First-principles data

RbAg2TlSe2 (space group Pmma)
functional: DFT (PBEsol)
E − E(P-3m1 order, 25% unlike pairs): 19.08 meV/atom

trigonal NbSeS (space group #164), P-3m1-type order, 38% pairs of dissimilar atoms
functional: DFT-LDA
remark: doubtful: it includes the strain energy of another functional's geometry
E − E(P-3m1 order, 25% unlike pairs): -1.812 meV/atom